First-principles data

## amorphous ternary oxide containing indium and zinc in a mole ratio of 1 to 3, Zn atom (bonded to 4 O; 2.43 Å from the defect) at an O vacancy (charge +2; the missing O was bonded to 1 In and 3 Zn; nearest metals Zn at 2.1 Å, In at 2.2 Å, Zn at 2.3 Å, Zn at 2.4 Å and In at 3.4 Å)
LAK on r²SCAN geometries results
remark: such values missed their lab check; a learned potential made the glass; includes a lasting rearrangement of the glass
quadrupole coupling C_Q of ⁶⁷Zn: 33.2 MHz

## V₂N [P3̄1m], interstitial tungsten diffusion
optB86b-vdW on r²SCAN geometries results
remark: not checked against measurements
energy of the true interstitial above the lowest form, where it takes a host atom's site: 0.65 eV

## the 180° domain wall on (100) in polar orthorhombic (Pca21) Hf0.5Zr0.5O2, with the tetragonal pattern kept and the polar layers in register, cations ordered in planes that alternate along c
DFT (r2SCAN) results
remark: not checked against measurements
wall energy: 225.3 mJ/m²
barrier for the whole wall to move one step (with oxygen staying in its cation tetrahedron): 104.4 mJ/m²
change in polarization across the wall (with oxygen staying in its cation tetrahedron): 103.7 μC/cm²

## Cu(111) (clean surface), inhibitor layer of ethanol (bound by EtOH → C2H5O* + ½ H2), 1.48 nm² cell
r²SCAN+rVV10 results
remark: this method missed its lab check on layers' densities and losses
reaction energy per added molecule (from 4 to 4.7 per nm²): -0.37 eV
reaction energy per added molecule (from 4.7 to 5.4 per nm²): -0.08 eV

## dissociation of adsorbed CH₃CCH into adsorbed CH₃CC and H on the Al/Ir-terminated IrAl(110) surface
rev-vdW-DF2 results
remark: this method missed its lab check
activation barrier from the adsorbed reactant: 1.53 eV
energy of the transition state relative to the gas-phase reactant: -1.16 eV

## the reaction CNH2* → CNH* + H* on Mo(110)
RPBE//rev-vdW-DF2 results
remark: not checked against measurements
reaction energy (each species adsorbed separately): -0.49 eV

## Ge(SiH₃)₂(OH)-H + CH3CO3H reaction in water (Ge-H bond oxidation, SiGe cluster model), 3 further explicit waters, etchant at 1 mol/L, one-step oxidation
ωB97M-V/C-PCM//B3LYP-D4 results
remark: this method missed its lab check; the change with temperature is unreliable; B3LYP-D4 and ωB97M-V disagree, so the saddle may be misplaced; probably too high, as this functional overestimates saddles with a long O-O bond; ωB97M-V's barriers for Ge and SiGe are far above those from measured etch rates
log10 of the Eyring rate per bond in s⁻¹ (80 °C, 1 mol/L of etchant): -8.1

## Al₂O₃ (amorphous, 7.2 surface F per nm²), B atom (bonded to 3 F, and to O of the surface) of intact adsorbed BF3, coverage 0.90 per nm²
r²SCAN+rVV10 results
remark: one small patch, and a learned potential made the glass; the surface is metastable, as it has a lower form; a bond of the surface opens
shortest bond length B-F: 1.32 Å
longest bond length B-F: 1.54 Å
bond length B-O (to the surface): 1.43 Å
height above the adsorbate-free surface's top heavy atom: -0.9 Å

## gas-phase ion-pair formation e⁻ + AsPhCl2 → AsCl2⁻ + Ph⁺ + e⁻
r²SCAN-D4//ωB97X-D3(BJ) results
remark: not checked against measurements; a ground state's spin is unsure
thermochemical threshold energy at 0 K: 9.48 eV

## In-Ga-Zn oxide (amorphous, 2:1:1 metal atomic ratio), Ga atom (bonded to 4 O; 2.41 Å from the defect) at interstitial H (charge +1; as a hydroxyl; nearest metals Ga at 2.4 Å, In at 2.5 Å, Zn at 2.6 Å, In at 2.6 Å and Zn at 3.0 Å)
LAK on r²SCAN geometries results
remark: such values missed their lab check; a learned potential made the glass
quadrupole coupling C_Q of ⁷¹Ga: 10.8 MHz

## the reaction CH3OH* → CH3O* + H* on Ni/Si-terminated NiSi(111)
optB88-vdW//rev-vdW-DF2 results
remark: the same calculation in rev-vdW-DF2 missed its lab check
activation barrier from the adsorbed reactant: 0.27 eV
energy of the transition state relative to the gas-phase reactant: -0.57 eV

## dried amorphous SiO₂ substrate with exposed, strained silicon sites and 1.4 × 10¹⁴ free OH groups per cm², Si atom (in C3H9Si; bonded to 3 C, and to O of the surface) of the adsorbed product of the step O-H* + SiMe3(NMe2) → O-SiMe3* + HNMe2, coverage 0.69 per nm²
r²SCAN ΔSCF on r²SCAN+rVV10 geometries results
remark: its lab check passed, but had no case like this; one small patch, and a learned potential made the glass; the surface is metastable, as it has a lower form; the product may have lower forms
core-level Si 2p3/2 binding energy (from the vacuum level of the adsorbate-free surface, calibrated to one measured line): 106.34 eV
core-level Si 2p3/2 binding-energy shift (relative to the substrate's own line): -2.47 eV
initial-state part of the Si 2p3/2 shift (relative to the substrate's own line): -2.34 eV
final-state (screening) part of the Si 2p3/2 shift (relative to the substrate's own line): -0.13 eV

## aqueous conversion of [SiO2F2]²⁻ (tetrahedral, singlet) to [SiOF2(OH)2]²⁻ (trigonal bipyramidal, singlet), balanced by liquid water
r²SCAN-D4/SMD//B3LYP-D4 with no outer waters results
remark: not checked against measurements
standard Gibbs energy change at 25 °C: 11.3 kJ/mol

## HfZrO₄ [Pc], substitutional iron on the hafnium site (Fe(Hf)), polar orthorhombic phase, Hf and Zr in alternate (001) planes, charge +2, spin 2, about C1 symmetry, nucleus: O with 1 Fe at 1.79 Å, 1 Zr at 2.53 Å and 1 Hf at 2.78 Å, 1.79 Å from the atom with the most spin
hybrid DFT (HSE06) results
remark: a lower, rearranged state exists; the ground state is unsure
isotropic ¹⁷O hyperfine coupling a: -17.0 MHz
axial ¹⁷O hyperfine coupling b (A∥ = a + 2b): -23.9 MHz
net spin on the atom (in its Voronoi cell): 0.763 electrons
net s spin on the atom (in its PAW sphere): 0.013 electrons
net p spin on the atom (in its PAW sphere): 0.636 electrons

## ZrO₂, tetragonal, S.G. P42/nmc, cation sites 6.25% La and 6.25% Ta, clamped to the polar phase's (001) plane at +2% biaxial strain, in its own lowest orientation, one quasi-random Zr28La2Ta2O64 cell
r²SCAN+rVV10 results
remark: this method missed its lab check; the tetragonal cell is distorted, and is tetragonal only on average
mean static permittivity (at fixed strain): 52.8
static permittivity normal to the film (at fixed strain, with its fourfold axis in the film's plane): 57.2
lowest principal static permittivity (at fixed strain): 20.2
middle principal static permittivity (at fixed strain): 56.0
highest principal static permittivity (at fixed strain): 82.3

## Au₂Be [I4/mmm]
r²SCAN+SOC results
remark: not checked against measurements
squared Drude plasma energy (along a): 67.8 eV²
squared Drude plasma energy (along c): 68.8 eV²

## amorphous In-Ga-Zn oxide (In:Ga:Zn = 2:3:1), In atom (neighbours O at 2.16, 2.18, 2.20, 2.24, 2.30 and 2.32 Å; nearest metal Ga at 3.12 Å; 2.5 Å from the defect) at an O vacancy (charge +1; the missing O was bonded to 3 In; nearest metals In at 2.0 Å, In at 2.1 Å, In at 2.5 Å, Zn at 3.4 Å and Ga at 3.5 Å)
LAK on r²SCAN geometries results
remark: not checked against measurements; a learned potential made the glass; the isotropic part lacks core polarization; this form is never the stable one in HSE06
isotropic ¹¹⁵In hyperfine coupling: 68.0 MHz
principal ¹¹⁵In hyperfine value (smallest in size): 65.0 MHz
principal ¹¹⁵In hyperfine value (middle in size): 66.0 MHz
principal ¹¹⁵In hyperfine value (largest in size): 74.0 MHz

## amorphous SiCN:H with a hydrogen content of 39 at.% (simulation cell Si₃₆N₂₂C₂₈H₅₄), reaction Si-H + H2S → Si-SH + H2 of one molecule with one Si-H bond, at one 1.5 Å bond picked as typical, with the attacked Si bonded to 1 H, 1 N and 2 C, and the leaving H to 1 Si
PBE0-D3(BJ) on r²SCAN+rVV10 geometries results
remark: not checked against measurements; the glass is a bond-switching model
energy of the molecule beside the bond before it reacts (relative to the free gas and the empty glass): -0.51 eV

## single Ru adatom at a square-microfaceted A step of Ru(0001) whose edge has Cu in every third site
transition-state theory on PBEsol results
remark: the same calculation in r2SCAN+rVV10 missed its lab check on barriers; the added element's arrangement is assumed
rate per path of hopping along the step's foot (25 °C): 1.1e-16 s⁻¹
rate per path of hopping along the step's foot (100 °C): 6.8e-11 s⁻¹
rate per path of hopping along the step's foot (250 °C): 0.00026 s⁻¹
rate per path of hopping along the step's foot (400 °C): 1.2 s⁻¹

## amorphous In-Ga-Zn oxide (In:Ga:Zn = 1:1:2), In atom (neighbours O at 2.05, 2.07, 2.17, 2.20 and 2.22 Å; nearest metal Zn at 2.92 Å; 2.39 Å from the defect) at an O vacancy (charge +2; the missing O was bonded to 1 In and 3 Zn; nearest metals Zn at 2.0 Å, Zn at 2.0 Å, Zn at 2.3 Å, In at 2.4 Å and In at 3.3 Å)
HSE06 on r²SCAN geometries results
remark: such values missed their lab check, which had only other elements; a learned potential made the glass; includes a lasting rearrangement of the glass
quadrupole coupling C_Q of ¹¹⁵In: 364 MHz
field-gradient asymmetry η: 0.77

## CO₂ on the clean TiN(111) surface, Ti-terminated, coverage 1.08 per nm², intact
rev-vdW-DF2 results
remark: the same calculation in r2SCAN+rVV10 missed its lab check; the program warned about an electronic state; at best metastable, as a reacted form is lower in r2SCAN+rVV10
adsorption energy (negative if bound): -3.28 eV

## gas-phase reaction Al(CH3CH(CH2)CH3)2Br → AlH(CH3CH(CH2)CH3)Br + CH3C(CH2)CH3
PBE0-D3(BJ) results
magnitude of the transition state's imaginary frequency: 629 cm-1
C-H distance in the transition state (breaking bond): 1.734 Å
Al-C distance in the transition state (breaking bond): 2.078 Å
Al-H distance in the transition state (forming bond): 1.66 Å

## surface reaction BF₃_ads → BF₂_ads + F_ads on single-crystal Ir(211)
RPBE//rev-vdW-DF2 results
remark: the reactant is unbound in this method, so this means little
activation barrier from the adsorbed reactant: 0.52 eV

## CH₂OH on the silicon-terminated IrSi(011) surface, Miller index referred to axes b < a < c
rev-vdW-DF2 results
remark: this method missed its lab check
formation energy (against CH4(g), H2O(g) and H2(g)): 0.80 eV

## Al₂Lu [Fd3̄m], atomic site-swapping disorder, long-range order parameter 0.01, where 1 is ordered and 0 random, atoms at rest, averaged over directions
r²SCAN + Kubo-Greenwood on PBEsol geometries results
remark: not checked against measurements; the lattice partly rebuilt itself on relaxing; a cell changed shape, which a film might not allow
residual resistivity: 126 μΩ cm

## a free-standing (111) film of 3 cation layers cut from polar orthorhombic (Pca21) HfO2, polar axis c, with 4 H2O taken up on each face per 45 Å² cell
r²SCAN+rVV10 results
remark: not checked against measurements
mean cation Bader charge in cation layer 1 (counted from the polarization's positive face): 2.66 e
mean cation Bader charge in cation layer 2 (counted from the polarization's positive face): 2.67 e
mean cation Bader charge in cation layer 3 (counted from the polarization's positive face): 2.67 e

## gas-phase dissociative ionization e⁻ + Si(tBu)Cl3 → SiCl3 + tBu⁺ + 2 e⁻
B2GP-PLYP-D3(BJ)//ωB97X-D3(BJ) results
remark: not checked against measurements
thermochemical threshold energy at 0 K: 10.35 eV

## an isolated pair of neutral Zn and Mo atoms, lowest electronic state found, spin-unrestricted
scalar-relativistic Hartree-Fock results
remark: unlike r2SCAN's
net number of unpaired spins (0.35 Å apart): 2
net number of unpaired spins (0.4 Å apart): 2
net number of unpaired spins (1 Å apart): 4
net number of unpaired spins (1.1 Å apart): 4
net number of unpaired spins (1.4 Å apart): 6
net number of unpaired spins (1.5 Å apart): 6

## gaseous Si(SiMe3)Cl2, name: dichloro(trimethylsilyl)silicon
CCSD(T)//ωB97X-D3(BJ) results
adiabatic ionization energy: 6.75 eV

## SiC [F4̄3m], in shear on (111) along [-1-12], other stresses relaxed
HSE06 on r²SCAN geometries results
remark: the same calculation in r2SCAN missed its lab check
ideal shear strength (estimated at r2SCAN's peak strain): 57.8 GPa

## Pd [Fm-3m], S trapped at a vacancy, S next to 8 Pd, including the vacancy's formation, S taken from H2S with release of H2
DFT (r2SCAN) results
remark: not checked against measurements; run without spin, though r2SCAN would give the crystal moments
solution energy (without zero-point energy): 0.24 eV
solution energy (with zero-point energy): 0.14 eV

## an isolated pair of neutral Ne and Hf atoms, lowest electronic state found, head-on collision, by centre-of-mass energy
scalar-relativistic LDA results
remark: not checked against measurements; lacks spin-orbit coupling, which matters here
distance of closest approach (at 1 eV): 1.963 Å
distance of closest approach (at 3 eV): 1.706 Å
distance of closest approach (at 10 eV): 1.438 Å
distance of closest approach (at 30 eV): 1.200 Å
distance of closest approach (at 100 eV): 0.932 Å
distance of closest approach (at 300 eV): 0.711 Å